Computed values

Cs3Sr2Br4Cl3 (Imm2, No. 44) by r2SCAN+rVV10 shifted to the HSE06 gap → refractive index n along [100] at λ = 589 nm 1.65, refractive index along the b axis at 589 nm 1.66, refractive index along the c axis at 589 nm 1.66
CaSe2O6 (P21/c) by r2SCAN shifted to the HSE06 gap → refractive index along the b axis at 589 nm 1.68, refractive index n at 15° from [100] (λ = 589 nm) 1.75, principal index of refraction at λ = 589 nm with vibration direction 21° from c 1.78
Ca4PBr5 (C2/m, No. 12) by r2SCAN+rVV10 → mean Bader effective charge QB of Ca 1.51 e, mean Bader effective charge QB of P -2.03 e, mean Bader effective charge QB of Br -0.80 e
Sr8Ca (I4/mmm) by r²SCAN → heat of formation 0.01 eV per atom
WO2(SeO3) (Cc) by r²SCAN → me* 2.80 m_e
CaAg (Pnma, No. 62) by r²SCAN → CIELAB lightness 87, a* value -1, b* value 1, colour coordinate C* (CIELAB) 2
K3CaCr2O8H (C2/m, No. 12) by r2SCAN+U → m*_DOS (electrons) 9.8 m_e, conduction band effective density of states Nc at 300 K 7.7e+20 cm^-3, splitting between the lowest CB and the next like-spin CB 0.02 eV, hole effective mass mp* 23 m_e, m*_DOS,h 16 m_e, effective DOS Nv (T = 300 K) 1.6e+21 cm^-3
RhNb5Te12 (C2/m, No. 12) by r2SCAN+rVV10 → occupation n_4d per Rh atom 8.3, Rh 4d-band center vs. EF (occupied states) -2.92 eV, occupation n_4d per Nb atom 4.3, Nb 4d-band center vs. EF (occupied states) -2.60 eV, occupation n_5s per Te atom 1.8, Te 5s-band center vs. EF (occupied states) -11.42 eV
Ta2MnCoIr2Zn2 (P-4m2, No. 115) by r²SCAN → plasma frequency 2.79 eV, root-mean-square Fermi velocity 3.87 ×10⁵ m/s, product of resistivity and mean free path 25.9 ×10⁻¹⁶ Ω m², min. plasma freq. 2.77 eV, ħω_p (max) 2.84 eV, electrical resistivity times electron mean free path (ρ·λ) for transport along the best axis 25.9 ×10⁻¹⁶ Ω m²
AcMo(BO3)2 (R-3, No. 148) by r2SCAN+U → me* 1.50 m_e
Hf3Pd4Sb4 (I-42m) by r2SCAN shifted to the HSE06 gap → n∞ 4.01, clamped-ion dielectric permittivity ε(∞) 16.1, index of refraction at 589 nm 4.99, long-wavelength refractive-index anisotropy 0.030, refractive-index anisotropy at 589 nm 0.307, direct-transition absorption onset at α = 1 × 10⁴ cm⁻¹ 1.42 eV
Ca3MgAg8 (R3m, No. 160) by r²SCAN → heat of formation -0.22 eV per atom